C<sub>6</sub>H<sub>11</sub>N<sub>2</sub>O<sub>4</sub>P [C222<sub>1</sub>, no. 20] by r2SCAN+rVV10 → distance to the convex hull 243 meV per atom, cohesive energy per atom 4.54 eV/atom, crystallographic density D<sub>x</sub> 1.60 g/cm3
Al<sub>5</sub>CoMn<sub>4</sub> [P4/mmm, no. 123] by r2SCAN meta-GGA → formation energy per atom -0.36 eV/atom
SmKGeSe<sub>4</sub> [P2<sub>1</sub>, no. 4] by r2SCAN+rVV10 → average net Bader charge per K atom 0.84 e, average net Bader charge per Sm atom 1.89 e, average net Bader charge per Ge atom 1.01 e, average net Bader charge per Se atom -0.94 e
CaNa<sub>5</sub>H<sub>7</sub> [Cmcm, no. 63] by r2SCAN + spin-orbit coupling → valence-band spin splitting 0.00 meV, spin-splitting coefficient α<sub>VB</sub> 0.00 eV Å, conduction-band spin splitting Δ<sub>c</sub> 0.00 meV, conduction-band spin-splitting coefficient α 0.00 eV Å
Ni<sub>7</sub>Hf<sub>3</sub>Si<sub>4</sub> [C2/m, no. 12] by r2SCAN meta-GGA → unscreened intraband plasma energy 2.40 eV, smallest principal Drude plasma energy ħω_p 2.17 eV, position of the lowest plasmon resonance 19.16 eV, solar absorptivity of the opaque material 45 %, daylight transmission at 10 nm thickness 24 %, width of the hyperbolic frequency range 0.00 eV
Co<sub>5</sub>Ca<sub>2</sub>Si<sub>4</sub> [Fmmm, no. 69] by r2SCAN meta-GGA → elastic constant C<sub>44</sub> 88.0 GPa, elastic constant C<sub>55</sub> 96.1 GPa, elastic constant C<sub>66</sub> 67.7 GPa
AlCs<sub>3</sub>Ge<sub>2</sub>O<sub>7</sub> [C2/c, no. 15] by r2SCAN meta-GGA → effective mass m<sub>n</sub>* for electrons 18° away from the c axis 0.42 m_0, electron mass parallel to the b-axis 0.43 m_0, effective electron mass at 18° to the a* axis 0.46 m_0
Ga<sub>2</sub>Ag<sub>6</sub>Mg [C2/m, no. 12] by r2SCAN meta-GGA → EFG tensor eigenvalue V<sub>zz</sub> for Mg -0.25 ×10²¹ V/m², η of the EFG at Mg 0.52, absolute value of eQV_zz/h at the magnesium nucleus 1.18 MHz, position of the highest-frequency peak in the magnesium NQR spectrum 0.339 MHz, EFG tensor eigenvalue V<sub>zz</sub> for Ga 1.08 ×10²¹ V/m², η of the EFG at Ga 0.70
NdRu4P12 [Im-3] by r2SCAN meta-GGA → DOS(E<sub>F</sub>) 0.25 per eV per atom
PtHF<sub>6</sub> [C2/m, no. 12] by r2SCAN+rVV10 → mean Pt spin moment together with the spin it induces in its surroundings 1 Bohr magnetons
CrV(PO4)2F2 [P-1] by r2SCAN+U → average Bader volume per Cr atom 7.6 Å3, average Bader volume per V atom 6.1 Å3, average Bader volume per P atom 2.8 Å3, average Bader volume per O atom 14.8 Å3, average Bader volume per F atom 12.9 Å3
MgLi<sub>4</sub>PoO<sub>6</sub> [C2, no. 5] by r2SCAN meta-GGA → m*<sub>DOS</sub> (electrons) 0.74 m_0, effective conduction band density of states (300 K) 1.6e+19 cm⁻³, energy separation to the next conduction band 4.62 eV, m<sub>h</sub>* 2.5 m_0, DOS effective mass m*<sub>DOS</sub> (holes) 3.5 m_0, effective DOS N<sub>v</sub> (T = 300 K) 1.6e+20 cm⁻³
Cr<sub>4</sub>ZnSe<sub>8</sub> [F-43m, no. 216] by r2SCAN meta-GGA → EFG tensor eigenvalue V<sub>zz</sub> for Zn 0.00 ×10²¹ V/m², EFG tensor eigenvalue V<sub>zz</sub> for Cr 0.67 ×10²¹ V/m², η of the EFG at Cr 0.00, absolute value of eQV_zz/h at the chromium nucleus 2.43 MHz, position of the highest-frequency peak in the chromium NQR spectrum 1.22 MHz
AgTe<sub>2</sub>F<sub>11</sub> [Ima2, no. 46] by r2SCAN meta-GGA → hole effective mass along the a axis 2.7 m_0, hole effective mass along [010] 3.6 m_0, hole effective mass along c 4.9 m_0
AlZn<sub>2</sub>LaSi [Imm2, no. 44] by r2SCAN meta-GGA → plasma energy ħω_p 3.07 eV, root-mean-square Fermi velocity 5.41 ×10⁵ m/s, ρλ 30.2 ×10⁻¹⁶ Ω m², ω<sub>p</sub>,min 2.38 eV, maximum plasma energy ħω_p 3.51 eV, ρλ product along the best axis 24.2 ×10⁻¹⁶ Ω m²
Zn<sub>10</sub>Fe<sub>3</sub> [Fmm2, no. 42] by r2SCAN meta-GGA → Fe–Fe nearest-neighbor distance 2.50 Å, nearest-neighbour Fe–Zn distance 2.52 Å, Zn–Zn nearest-neighbor distance 2.55 Å
RuMg<sub>3</sub>Sc<sub>2</sub> [P4/mmm, no. 123] by r2SCAN meta-GGA → Sc 3d projected DOS at the Fermi level (states/eV per Sc atom) 0.42, Ru 4d projected DOS at the Fermi level (states/eV per Ru atom) 0.31
CsTl2NpCl8 [P-1] by r2SCAN+rVV10 → mean atomic volume 31.6 Å³ per atom
PtLa<sub>2</sub>P [R-3m, no. 166] by r2SCAN+rVV10 → interband imaginary permittivity ε″ at 0.5 eV 21, interband imaginary permittivity ε″ at 0.75 eV 10, interband imaginary permittivity ε″ at 1 eV 6.5, interband imaginary permittivity ε″ at 1.25 eV 5.7, interband imaginary permittivity ε″ at 1.5 eV 2.3, interband imaginary permittivity ε″ at 2 eV 7.7
Nb<sub>4</sub>ScC<sub>4</sub> [I4/m, no. 87] by r2SCAN meta-GGA → elastic constant C<sub>16</sub> 29.2 GPa
C1 Rh3 Sm1 [Pm-3m, no. 221] by r2SCAN meta-GGA → optical reflectivity R at 450 nm 52 %, optical reflectivity R at 550 nm 55 %, optical reflectivity R at 633 nm 49 %, optical reflectivity R at 650 nm 49 %
Nb2Pd8Ga [Immm] by r2SCAN meta-GGA → ρλ product along the least favorable axis 72.4 ×10⁻¹⁶ Ω m²
Rh<sub>3</sub>B<sub>2</sub> [Fdd2, no. 43] by r2SCAN meta-GGA → interband imaginary permittivity ε″ at 3 eV 11, interband imaginary permittivity ε″ at 5 eV 10
Fe<sub>2</sub>RaSe<sub>3</sub> [Pm, no. 6] by r2SCAN+rVV10 → m*<sub>DOS</sub> (electrons) 7.2 m_0, effective conduction band density of states (300 K) 4.8e+20 cm⁻³, energy separation to the next conduction band of the same spin 0.00 eV, m<sub>h</sub>* 2.9 m_0, DOS effective mass m*<sub>DOS</sub> (holes) 5.1 m_0, effective DOS N<sub>v</sub> (T = 300 K) 2.9e+20 cm⁻³
AlAuZr [Pnma, no. 62] by r2SCAN meta-GGA → formation energy per atom -0.69 eV/atom
ZrTiAs2 [P-6m2] by r2SCAN meta-GGA → interband imaginary permittivity ε″ at 3 eV 13, interband imaginary permittivity ε″ at 5 eV 9.1
YMgGe [Pnma] by r2SCAN meta-GGA → yttrium 4d occupation number per atom 2.3, yttrium 4d band centre (filled states only, Fermi level at zero) -2.05 eV, germanium 4s occupation number per atom 1.5, germanium 4s band centre (filled states only, Fermi level at zero) -8.92 eV, germanium 4p occupation number per atom 3.7, germanium 4p band centre (filled states only, Fermi level at zero) -2.64 eV
NH5VSe2O7 [P21/m] by r2SCAN+U → G 18.5 GPa, Young's modulus 48.1 GPa, Poisson coefficient 0.30, crystallographic density D<sub>x</sub> 3.42 g/cm3, bulk modulus B 31.6 GPa, universal anisotropy index (5G_V/G<sub>R</sub> + K<sub>V</sub>/K<sub>R</sub> − 6) 4.8
Y2Ir3Al [R-3m] by r2SCAN meta-GGA → G 69.1 GPa, Young's modulus 183 GPa, Poisson coefficient 0.32, crystallographic density D<sub>x</sub> 12.1 g/cm3, bulk modulus B 172 GPa, universal anisotropy index (5G_V/G<sub>R</sub> + K<sub>V</sub>/K<sub>R</sub> − 6) 0.86
OsAg<sub>3</sub>Br<sub>9</sub> [Cc, no. 9] by r2SCAN+rVV10 → average Bader volume per Ag atom 20.0 Å3, average Bader volume per Os atom 15.0 Å3, average Bader volume per Br atom 32.2 Å3
Ni<sub>4</sub>La<sub>2</sub>Ge<sub>3</sub>Sb [P4mm, no. 99] by r2SCAN meta-GGA → interband imaginary permittivity ε″ at 3 eV 8.9, interband imaginary permittivity ε″ at 5 eV 11
Cd<sub>2</sub>TlCs<sub>2</sub>Cl<sub>7</sub> [I4/mmm, no. 139] by r2SCAN+rVV10 → ab-plane hole mass 1.3 m_0